First-principles data

When a neutral v_Ga center (next to 10 Ga and 2 Mg) in Ga5 Mg1 (R32, No. 155) (24-atom host supercell) is calculated with LDA, the DOS within ~0.4 eV of E_F is 0.380 states/eV per atom.

When a Sb_Se center in Hf1 Se6 Sn2 (R3̄, No. 148) (site fraction 1/24) is calculated with HSE06+D3(BJ), the calculated widest gap in the density of states around E_F is 0.292 eV and the calculated highest occupied to lowest unoccupied eigenvalue gap is 0.000 eV.